## low-density a-InGaZnO₄ (ρ = 5.24 g/cm³), 11 O atoms (those within 4 Å of the defect) at interstitial H (charge -1; as H on metal; nearest metals In at 1.9 Å, In at 2.1 Å, Ga at 3.1 Å, Zn at 3.3 Å and Zn at 3.5 Å)
r2SCAN meta-GGA results
remark: not checked against measurements; a learned potential made the glass; usually not the lowest form at this charge; without the cell's charged background, about 0.2 eV higher per unit of positive charge
average initial-state O 1s core-level binding energy shift relative to the same atoms in the defect-free structure: -0.19 eV

## amorphous In-Ga-O with In:Ga = 1:1, 14 non-hydroxyl O atoms (those within 4 Å of the defect) at interstitial H (charge +1; as a hydroxyl; nearest metals Ga at 2.5 Å, Ga at 2.7 Å, In at 2.7 Å, In at 2.7 Å and Ga at 2.8 Å)
r2SCAN meta-GGA results
remark: not checked against measurements; a learned potential made the glass; without the cell's charged background, about 0.2 eV higher per unit of positive charge
average initial-state O 1s core-level binding energy shift relative to the same atoms in the defect-free structure: 0.13 eV

## amorphous phase of In-Ga-Zn-O with 10:1:1 cation stoichiometry, 19 O atoms (those within 4 Å of the defect) at an O vacancy holding one H (charge -1; as H on metal; the missing O was bonded to 3 In and 1 Zn; nearest metals In at 1.7 Å, In at 2.0 Å, In at 2.3 Å, In at 3.5 Å and In at 3.9 Å)
r2SCAN meta-GGA results
remark: not checked against measurements; a learned potential made the glass; it may ionize in a larger cell; metals trap two of the electrons, and in HSE06 such forms are almost never as stable as charge +1; without the cell's charged background, about 0.2 eV higher per unit of positive charge
average initial-state O 1s core-level binding energy shift relative to the same atoms in the defect-free structure: -0.01 eV

## amorphous In₂O₃, 13 O atoms (those within 4 Å of the defect) at an O vacancy holding one H (charge +1; as H on metal; the missing O was bonded to 3 In; nearest metals In at 1.9 Å, In at 2.0 Å, In at 2.9 Å, In at 3.6 Å and In at 3.7 Å)
r2SCAN meta-GGA results
remark: not checked against measurements; a learned potential made the glass; without the cell's charged background, about 0.2 eV higher per unit of positive charge
average initial-state O 1s core-level binding energy shift relative to the same atoms in the defect-free structure: 0.06 eV

## amorphous Ga₂O₃, 12 non-hydroxyl O atoms (those within 4 Å of the defect) at interstitial H (charge -1; as a hydroxyl; nearest metals Ga at 2.5 Å, Ga at 2.5 Å, Ga at 2.8 Å, Ga at 3.0 Å and Ga at 3.0 Å)
r2SCAN meta-GGA results
remark: not checked against measurements; a learned potential made the glass; metals trap two of the electrons, and in HSE06 such forms are almost never as stable as charge +1; includes a lasting rearrangement of the glass; without the cell's charged background, about 0.2 eV higher per unit of positive charge
average initial-state O 1s core-level binding energy shift relative to the same atoms in the defect-free structure: -0.16 eV